Computed values

formula  case  method  remark  electric quadrupole coupling constant C_Q of the ²H nucleus [MHz]  η_Q
amorphous oxide with a metal composition of In:Ga:Zn = 2:3:1  H atom (of a hydroxyl; nearest O at 0.989 and 1.70 Å; its O has Ga at 1.96 Å (which has 5 O), Ga at 2.09 Å (5 O), In at 2.19 Å (6 O)) at interstitial H (charge +1; as a hydroxyl; nearest metals Ga at 2.6 Å, Ga at 2.6 Å, In at 2.7 Å, Zn at 2.8 Å and Ga at 2.8 Å)  r²SCAN  such values missed their lab check, which had only other elements; a learned potential made the glass; includes a lasting rearrangement of the glass  0.217  0.03
amorphous oxide with a metal composition of In:Ga:Zn = 3:2:1  H atom (neighbours Ga at 1.64 Å (which has 3 O), In at 2.29 Å (5 O); nearest O at 2.60 and 2.70 Å) at an O vacancy holding two H (charge +2; as one H on metal and a hydroxyl; the missing O was bonded to 2 In and 2 Ga; nearest metals Ga at 1.7 Å, In at 2.3 Å, In at 2.4 Å, Ga at 2.6 Å and In at 3.5 Å)  LAK on r²SCAN geometries  such values missed their lab check, which had only other elements; a learned potential made the glass  0.059  0.28
amorphous indium gallium oxide with an atomic In:Ga ratio of 2:1  H atom (of a hydroxyl; nearest O at 0.983 and 1.82 Å; its O has Ga at 1.93 Å (which has 5 O), In at 2.21 Å (6 O), Ga at 2.34 Å (5 O)) at interstitial H (charge +1; as a hydroxyl; nearest metals Ga at 2.4 Å, In at 2.6 Å, Ga at 2.8 Å, Ga at 2.9 Å and In at 3.0 Å)  LAK on r²SCAN geometries  such values missed their lab check, which had only other elements; a learned potential made the glass  0.236  0.09
amorphous In-Ga-Zn oxide (In:Ga:Zn = 5:1:6)  H atom (of a hydroxyl; nearest O at 0.975 and 1.91 Å; its O has In at 2.09 Å (which has 6 O), Zn at 2.12 Å (4 O), In at 2.34 Å (5 O)) at interstitial H (charge -1; as a hydroxyl; nearest metals Zn at 2.4 Å, In at 2.4 Å, Zn at 2.4 Å, In at 2.5 Å and Zn at 2.9 Å)  r²SCAN  such values missed their lab check, which had only other elements; a learned potential made the glass; the structure isn't a minimum in HSE06; it may ionize in a larger cell; metals trap two of the electrons, and in HSE06 such forms are almost never as stable as charge +1  0.266  0.01